Computed values

[DFT-HSE06] InSiTe₃ (C2/m), interstitial H atom (remark: further charges may be stable): (+/-) charge transition level above the VBM = 1.00 eV, (+/-) charge transition level below the CBM = 0.09 eV
[DFT-HSE06] SrAl4O7 (C2/c), Li on Sr's site (remark: further charges may be stable): (0/-) charge transition level above the VBM = 0.80 eV, (0/-) charge transition level below the CBM = 4.75 eV
[DFT-HSE06] GaN (gallium(III) nitride), C-C pair (C_Ga–C_Ga): (0/-) charge transition level above the VBM = 2.81 eV, (0/-) charge transition level below the CBM = 0.39 eV, (-/2-) charge transition level above the VBM = 3.11 eV, (-/2-) charge transition level below the CBM = 0.09 eV
[r2SCAN with HSE06 band edges] Er₃CuSnS₇ (P6₃), Er on the Sn site (remark: further charges may be stable; 4f levels left out): (0/-) charge transition level above the VBM = 0.42 eV, (0/-) charge transition level below the CBM = 2.06 eV
[DD-RSH-CAM] α-quartz silicon dioxide (P3₂21), interstitial Pt atom (remark: further charges may be stable): (3+/2+) charge transition level above the VBM = 1.42 eV, (3+/2+) charge transition level below the CBM = 9.52 eV, (2+/+) charge transition level above the VBM = 3.33 eV, (2+/+) charge transition level below the CBM = 7.61 eV, (+/0) charge transition level above the VBM = 6.18 eV, (+/0) charge transition level below the CBM = 4.76 eV
[DFT-HSE06] CaF₂ (calcium fluoride) (Fm3̄m), calcium divacancy (V_Ca–V_Ca) (remark: the host may rearrange around v_Ca–v_Ca(-2); v_Ca–v_Ca(-3) may not be converged): (2-/3-) charge transition level above the VBM = 3.54 eV, (2-/3-) charge transition level below the CBM = 5.92 eV
[DFT-HSE06] Ca2MgAs2 (Cmc21), interstitial Ca: (2+/+) charge transition level above the VBM = 1.81 eV, (2+/+) charge transition level below the CBM = 0.09 eV, (+/0) charge transition level above the VBM = 1.87 eV, (+/0) charge transition level below the CBM = 0.02 eV
[DFT-HSE06] MgO (magnesia), vacancy-B pair (V_Mg–B_Mg): (2+/+) charge transition level above the VBM = 0.03 eV, (2+/+) charge transition level below the CBM = 6.51 eV, (+/0) charge transition level above the VBM = 0.33 eV, (+/0) charge transition level below the CBM = 6.21 eV, (0/-) charge transition level above the VBM = 0.65 eV, (0/-) charge transition level below the CBM = 5.89 eV
[r2SCAN+rVV10 with HSE06 band edges] InSbS (C2/m), N-for-S substitution: (0/-) charge transition level above the VBM = 0.07 eV, (0/-) charge transition level below the CBM = 1.34 eV
[DFT-HSE06] ScInS₂ (R3̄m), In self-interstitial: (+/-) charge transition level above the VBM = 0.65 eV, (+/-) charge transition level below the CBM = 0.19 eV
[DFT-HSE06] Sr₆ScAl(BO₃)₆ (R3̄), B vacancy (remark: further charges may be stable): (2+/+) charge transition level above the VBM = 0.74 eV, (2+/+) charge transition level below the CBM = 6.15 eV, (+/-) charge transition level above the VBM = 2.29 eV, (+/-) charge transition level below the CBM = 4.60 eV, (-/3-) charge transition level above the VBM = 3.34 eV, (-/3-) charge transition level below the CBM = 3.55 eV
[DFT-HSE06] α-hafnium molybdate, Mo on the Hf site, 2b (0, 0, 0): (2+/+) charge transition level above the VBM = 2.11 eV, (2+/+) charge transition level below the CBM = 2.56 eV, (+/0) charge transition level above the VBM = 2.74 eV, (+/0) charge transition level below the CBM = 1.92 eV, (0/-) charge transition level above the VBM = 3.60 eV, (0/-) charge transition level below the CBM = 1.07 eV